formula & case & functional & remark & result \\
\hline
alpha-cristobalite SiO$_{2}$ (101) surface carrying 4.9 × 10¹⁴ single silanols/cm² & band of the O-H stretch of weakly hydrogen-bonded OH bonded to Hf and Si (mixed with the O-H stretch of hydrogen-bonded OH bonded to Si; one mode per cell) at the reacting site after the step O-HfCl3* + glycol → O-HfCl2(OCH2CH2OH)* + HCl (earlier: HfCl4 binds at O-H and loses Cl as HCl), lateral cell size 1.6 nm² & GGA-PBEsol & not checked against measurements; another conformer than in r2SCAN+rVV10; the product may have lower forms; rough, from few k-points & infrared band strength per cell, summed over the two in-plane axes 100 km/mol \\
clean Ru(0001) & band of the C-H stretch of CH3 bonded to N (the 2nd highest in wavenumber of 4 such; 4 modes per cell) at the reacting site after the step Ti(NMe2)4 → Ti(NMe2)3* + NMe2*, lateral cell size 1.0 nm² & GGA-PBEsol & not checked against measurements; the product may have lower forms & IR intensity per cell from the dynamic dipole normal to the surface 27 km/mol \\